First-principles data

According to optB88-vdW//rev-vdW-DF2, MoO2I adsorbed on Mo(110) precovered with 10.7 O per nm² (1.12 nm² cell) (remark: the same calculation in rev-vdW-DF2 missed its lab check on clean surfaces; the layer rearranges into a higher form than its reference, and a lower one may exist; a bond is so stretched that an adsorbate may be little more than its pieces; an adsorbed state may be short-lived; the layer has a lower arrangement that the search missed) has a ΔE_ads relative to the clean surface (positive = weaker adsorption) of 2.13 eV.